{"formula": "beta-Fe2O(PO4)", "xc": "r2SCAN+U", "theoretical density [g/cm³]": 4.11, "formation energy with respect to competing phases [meV atom⁻¹]": 3, "experimental value": "Fe2O(PO4) (α, Pnma): density 4.039 g/cm³ (single crystal)"}
{"formula": "titanium copper silicide TiCuSi2", "sg": "P4/nmm", "xc": "DFT (r2SCAN)", "theoretical density [g/cm³]": 5.12, "atomisation energy per atom [eV/atom]": 4.91, "total DOS at the Fermi energy [per eV per atom]": 0.474}